Computed values

F8 Hg2 Sn1 (space group No. 12) was studied in r²SCAN with spin–orbit coupling, where its r2SCAN gap with the coupling equals 1.99 eV.